Calculated properties

crystal	case	theory	mean Hf–Cl bond distance [Å]	mean Hf–C bond distance [Å]	shortest intermolecular chlorine–hydrogen contact distance [Å]	shortest intermolecular carbon–hydrogen contact distance [Å]	closest approach of hydrogen atoms in different molecules [Å]
solid Hf(C5H4tBu)2Cl2	molecular crystal, space group P21, 2 formula units per primitive cell, hypothetical packing copied from the Ti analogue	rev-vdW-DF2	2.431	2.508	2.56	2.64	2.16